CAM-B3LYP run on BaTa2As2O11 (space group R-3m, rhombohedral), +1.2% biaxial strain parallel to (11-20) finished: calculated min. direct gap = 7.550 eV